First-principles data

Within PBEsol on rescaled r²SCAN geometries, the interstitial-interstitial C–F complex in copper dialuminide (I4/mcm) (θ phase, 96-atom host supercell, pair separation 3.85 Å, 1 common host neighbor, C coordinated by 5 Al and F by 2 Al) (remark: not checked against measurements; the interaction reaches far, so further shells and periodic images may matter) is found to have an Eb (positive if bound) of 0.214 eV.
Within r²SCAN+rVV10, the band of the N-H stretch of hydrogen-bonded NH bonded to two Si (one mode per cell) at the reacting site after the step N-H* + B2H6 → N-B2H5* + H2 on β-phase Si₃N₄ (0001) surface with areal densities of 6.0 NH₂/nm² and 6.0 NH/nm² (slab model with a cell area of 1.5 nm²) (remark: the product may have lower forms) is found to have a mean length of the bonds involved in the stretch of 1.026 angstrom, a Cartesian spring constant between the bonded atoms along the internuclear axis of 36.3 eV/Å² and a d(H···N) of 2.14 angstrom.
Within PBE0-D3(BJ)/SMD//B3LYP-D4, the aqueous cleavage of the Si-O bond of Si(NH2)(OH)2-OSiH3 (a cluster model of silicon oxynitride) by water (helped by NH3) (3 further explicit waters, etchant at 1 mol/L, associative path) (remark: this method missed its lab check; the change with temperature is unreliable; probably overstates the barrier, as another protonated group would leave first) is found to have a decadic logarithm of the Eyring–Polanyi rate per bond in s⁻¹ at 80 °C with etchant at 1 mol dm⁻³ of 3.3.
cubic SiC (3C, F-43m) doped with 7.6×10²⁰ cm⁻³ Pb (1.56% of the C sites) (without spin-orbit coupling, periodic arrangement of neutral dopant atoms, undoped bulk r2SCAN cell dimensions) was studied in DFT (r2SCAN) (remark: not checked against measurements), where its number of delocalized host-band carriers per dopant atom equals 0.00.
Within DFT (r2SCAN), an O atom (bonded to 1 In and 2 Ga at 1.83 to 2.16 Å) (the lower in coupling of 2 such) in a-In-Ga-O (cation ratio In:Ga = 1:1) (pristine structure from quench run 6) (remark: such values missed their lab check; a learned potential made the glass) is found to have a ¹⁷O C_Q of 5.20 MHz and a ηQ of 0.48.
vacancy-compensated Ho-doped Pca2₁ Hf₀.₅Zr₀.₅O₂, Ho on 6.25% of cation sites and vacancies on 1.56% of O sites (stress-free, single Hf₁₅Zr₁₅Ho₂O₆₃ special quasirandom structure, collective polarization reversal through the Pbcm intermediate with oxygen crossing the cation planes) was studied in r²SCAN+rVV10 (remark: this method missed its lab check; real films switch at far lower fields), where its forward intrinsic coercive field (maximum-slope estimate from the switching path) equals 17.3 MV/cm and its intrinsic coercive field from max. dE/dP along the path, backward switching equals 15.8 MV/cm.
Within r²SCAN on HSE06 geometries, Sc_{Hf}–W_{Hf} in baddeleyite-type hafnium oxide (charge 0, spin 1/2, about C1 symmetry, nucleus: W with 7 O at 1.90 to 2.22 Å, part of the defect and with the most spin) is found to have a Voronoi atomic spin population ρ of 0.745 electrons.
the reaction MoHCp2* → MoH(Cp)* + (Cp)* on Mo(111) was studied in harmonic transition-state theory on RPBE//rev-vdW-DF2, where its log10 of the reverse rate constant in s⁻¹ at 300 °C, per site at unit coverages equals 0.4.
Ce-doped polar orthorhombic Hf₀.₅Zr₀.₅O₂ (Pca2₁) with Ce on 6.25% of cation sites ((001) film biaxially strained by +3%, one Hf₁₅Zr₁₅Ce₂O₆₄ SQS, P reversal in 32 f.u., lowest path found, path unconstrained) was studied in DFT (LDA) (remark: not checked against measurements; the path passes a structure below both polar states; its saddle is one of uniform reversal), where its ferroelectric switching energy barrier equals 11.2 meV per formula unit.
Al on Hf's site next to Y on Hf's site in HfZrO4 (Pc) (polar orthorhombic phase, Hf and Zr in alternate (001) planes, charge -1, spin 1/2, about C1 symmetry, nucleus: O with 1 Zr at 2.06 Å, 1 Hf at 2.10 Å and 1 Y at 2.14 Å, 2.92 Å from the atom with the most spin) was studied in PBEsol on HSE06 geometries (remark: this charge is never the stable one), where its Fermi contact hyperfine coupling a_iso of ¹⁷O equals -3.07 MHz, its anisotropic part b of the ¹⁷O hyperfine interaction (A∥ = a_iso + 2b) equals -5.25 MHz, its ¹⁷O quadrupole coupling constant equals 1.45 MHz and its Voronoi atomic spin population ρ equals 0.033 electrons.
Within r²SCAN+rVV10, a free-standing (100) slab of polar orthorhombic (Pca21) Hf₀.₅Zr₀.₅O₂ with 6 cation layers (polar axis c, Hf and Zr in alternate planes, 1×2 cell, bare, doped with 1 Ta for Hf and 1 N for O per 51 Å² cell, dopants in the middle layers) (remark: not checked against measurements; the doped film is only metastable) is found to have a mean change on doping in the bond vectors of cation layer 1, counted from the face with the higher vacuum level before doping of 0.03 angstrom, a mean change on doping in the bond vectors of cation layer 2, counted from the face with the higher vacuum level before doping of 0.05 angstrom, a mean change on doping in the bond vectors of cation layer 3, counted from the face with the higher vacuum level before doping of 0.08 angstrom, a mean change on doping in the bond vectors of cation layer 4, counted from the face with the higher vacuum level before doping of 0.05 angstrom, a mean change on doping in the bond vectors of cation layer 5, counted from the face with the higher vacuum level before doping of 0.02 angstrom and a mean change on doping in the bond vectors of cation layer 6, counted from the face with the higher vacuum level before doping of 0.01 angstrom.
conversion of the ring species cyclo[C(CHCHO)CHCHCHCH]* to cyclo[C(CHCO)CHCHCHCH]* with release of H* onto Rh(100) was studied in harmonic transition-state theory on RPBE//rev-vdW-DF2, where its log10 of the forward rate constant in s⁻¹ at 200 °C equals 7.9, its log10 of the forward rate constant in s⁻¹ at 300 °C equals 8.9, its log10 of the forward rate constant in s⁻¹ at 400 °C equals 9.5, its log10 of the reverse rate constant in s⁻¹ at 300 °C, per site at unit coverages equals 8.0 and its log10 of the reaction probability per incident gas molecule at 300 °C equals 0.0.